First-principles data

Crystal, Symmetry, Case, measured, Method, Remark, Result
Cs₂CuAuCl₂Br₄, "I4/mmm, #139", -, -, PET-MAD-S 1.6+D3(BJ) (machine-learned potential), -, formation energy per atom -1.3 eV/atom
BaSrRu₂Te₂O₁₂, "C2, #5", -, -, r2SCAN+rVV10, -, net magnetic moment μ 0.2 μ_B/atom
HfZrTi6N8, Fmmm, -, -, DFT (r2SCAN), -, average distance between Zr and its 6 nearest neighbours 2.208 Å
A15 Ta₃Au, -, "vanadium dopant on an Au site, 1 of 8 replaced", -, DFT (r2SCAN), -, average DOS within approximately ±0.4 eV of the Fermi level 0.967 states/eV per atom
RhBiSe, "P2₁3, #198", "(001) slab, slab thickness = 6.3 Å", -, DFT (PBEsol), -, WF 4.3 eV
Sc2ZrCo3, P-3m1, "Ir substituting for Co (next to 4 Sc and 4 Zr), 1 in 18", -, DFT (PBEsol), doubtful, average DOS within approximately ±0.4 eV of the Fermi level 0.596 states/eV per atom; net magnetic moment of the simulation cell (spin only) 7.132 μB; largest on-site spin moment 0.658 μB
1T-NbS2, P-3m1, -, NbS2 (phase not stated): bulk modulus = 57 GPa, GFN1-xTB (tight binding), -, bulk modulus B_0 80 GPa
Ca₂Pd₃Sb₄, "I4/mmm, #139", "neutral Sb monovacancy (V_Sb) (next to 2 Pd), 36-atom simulation cell, with respect to the elemental phases", -, rev-vdW-DF2, doubtful: it includes the strain energy of another functional's geometry, formation enthalpy 0.9 eV